{"formula": "uncovered (110) face of molybdenum", "case": "surface Mo atom (bonded to 10 Mo, and to N of the adsorbate; 0.1 Å above the adsorbate-free surface's top heavy atom) beside the adsorbed product of the step NH3 → NH2* + H* (NH3 dissociates at a bond to H), θ = 0.89 nm⁻²", "xc": "PBEsol ΔSCF on r²SCAN+rVV10 geometries", "remark": "the product may have lower forms", "core-level Mo 3d5/2 binding energy (from the Fermi level, calibrated to one measured line) [eV]": 227.81, "core-level Mo 3d5/2 binding-energy shift (relative to the substrate's own line) [eV]": -0.09}